Calculated properties

Compound & Space group & System & Method & Remark & ⁶⁹Ga isotropic hyperfine coupling [MHz] & Ga-69 dipolar hyperfine constant A_dip (A∥ = A_iso + 2A_dip) [MHz] \\
\hline
wurtzite GaN & P6₃mc, No. 186 & Fᵢ-Sn_Ga, charge +1, spin 1/2, about C1 symmetry, nucleus: Ga with 4 N at 1.95 to 1.96 Å, 2.68 Å from the atom with the most spin & HSE & the isotropic part lacks core polarization & -28.0 & 0.75 \\